Calculated properties

r2SCAN meta-GGA predicts that intermetallic CuBe2 (space group I4/mmm) has a crystallographic density D_x of 5.02 g/cm3, a decomposition energy (negative if stable) of 66 meV/atom, a crystal binding energy relative to isolated atoms of 3.91 eV/atom and a density of states at the Fermi level of 0.17 per eV per atom.
r²SCAN+rVV10 gives Fe2RuS6 (iron ruthenium sulfide) (space group P-3) a K_0 of 169 GPa.